Computed values

| crystal | symmetry | case | method | remark | ionization energy [eV] | expt. |
|---|---|---|---|---|---|---|
| rock-salt AgCl | Fm-3m | (001) slab, thickness t = 16.3 Å | DFT-PBE | - | 5.49 | AgCl (Fm-3m): ionisation energy = 7.55 eV (UPS) |
| rutile-type SiO2 | - | (100) slab, thickness t = 14.7 Å | HSE06@PBE | - | 9.94 | SiO2 (amorphous): ionisation energy = 9.4 eV |
| monoclinic Bi3Tl2Pt4I3 | Cm | isolated sheet, 1-layer | r2SCAN+D3(BJ) | doubtful | 4.99 | - |
| ordered Sc0.5In0.5N | - | thin (110)-oriented layer, film thickness ~9 Å, {100}-oriented with respect to the parent cubic axes | DFT-PBEsol | - | 3.88 | - |
| zinc-blende Si0.5Ge0.5 | - | (110) slab, 9.9 Å thick hydrogen-passivated film | PW91 | - | 4.49 | - |
| wurtzite InP | - | (10-10) slab, thickness t = 3.6 Å | DFT-PBE | - | 5.30 | InP (F-43m): ionisation energy = 5.75 eV |
| In3PAs2 | P3m1 | (11-20) surface, 8.5 Å film | hybrid DFT (HSE06) | - | 5.41 | - |
| theta-Al2O3 | - | (001) slab, thickness t = 10.9 Å | SCAN | - | 6.92 | - |
| HfSSe | - | point defect Vac_Hf× in a sheet, 36-atom host supercell | DFT-PBEsol | - | 6.21 | - |
| GeTe | - | thin (11-20)-oriented layer, ≈13 Å thick, Ge → Sn substitution at the outermost Ge sites | rev-vdW-DF2 | - | 4.29 | - |
| tetragonal ordered PbSe0.5Te0.5 | P4mm | (110) slab, thickness t = 6.3 Å | DFT (LDA) | - | 4.75 | - |
| monoclinic ordered Mg0.5Zn0.5Br2 | P2/m | isolated sheet, 2L | PBE+D4 | - | 7.07 | - |
| antifluorite K2S | - | (111) slab, thickness t = 12.7 Å | DFT-PBE | - | 3.07 | - |
| HfZrO4 | Pmmn | (100) surface, 7.2 Å film | rev-vdW-DF2 | - | 6.22 | - |
| cinnabar HgTe | P3121 | (10-10) surface, 14.3 Å film | PBE+D3(BJ) | - | 4.84 | HgTe (F-43m): ionisation energy = 5.5 eV (photoelectric threshold) |
| trigonal Al2GaSb3 | P3m1 | (11-20) slab, thickness t = 8.7 Å | DFT (r2SCAN) | - | 4.99 | - |
| orthorhombic Ta2O5 | Cmmm | (110) slab, thickness t = 11.1 Å | LAK | - | 6.83 | - |
| trigonal ordered ZnS0.5Se0.5 | P3m1 | (11-20) slab, thickness t = 4.0 Å | PBEsol+D3(BJ) | - | 6.08 | - |
| monoclinic ordered In0.25Ga0.75As0.75Sb0.25 | Cm | (010) slab, thickness t = 10.4 Å | WC | - | 4.84 | - |
| trigonal Al2GaAs3 | P3m1 | (11-20) slab, thickness t = 4.0 Å | PBE0@PBE | - | 6.30 | - |
| trigonal ordered InSe0.5S0.5 | P-3m1 | isolated sheet, 2L | PBE+D3(BJ) | - | 5.95 | - |
| rock-salt LiCl | Fm-3m | (110) surface, 14.3 Å film | DFT-PBEsol | - | 6.69 | - |
| CdGeO3 | R-3c | (11-20) surface, 5.3 Å film | HSE06@PBE | - | 7.42 | - |
| orthorhombic Al3P2As | Imm2 | (010) slab, thickness t = 17.6 Å | DFT-PBEsol | - | 5.49 | - |